Calculated properties

compound, functional, minimum Ge-C distance to the leaving ligand in the reactant [Å], longest Ge-C(leaving ligand) distance in the reactant geometry [Å], total Wiberg-Mayer bond order to the leaving ligand, k_rel (relaxed force constant) of the bond undergoing dissociation [N/m], Bader charge of the leaving ligand in the reactant [e], "vertical bond dissociation energy, electronic energy only [kJ mol⁻¹]"
gas-phase reaction Ge(allyl)Me3 → GeMe3 + allyl, PBE0-D3(BJ), 1.976, 3.777, 0.88, 230, -0.41, 334